First-principles data

HISS gives V_Se[0] (site 2 of 2) in HfS6Se2Sn3 (space group Pm, No. 6) (24-atom cell) a calculated gap between filled and empty levels of 0.000 eV, a net spin moment of the cell of 0.000 μB and a largest spin moment on one atom of 0.036 μB.
GGA-PBEsol predicts that Mg6Ir2Ag (space group P-3m1) has a density of states within about 0.2 eV of the Fermi level of 0.427 states/eV per atom, a shear modulus (Hill average) of 30.52 GPa, a Young's modulus (Hill average) of 81.88 GPa, an elastic constant C11 of 161.0 GPa, an elastic constant C12 of 66.36 GPa and an elastic constant C13 of 40.38 GPa.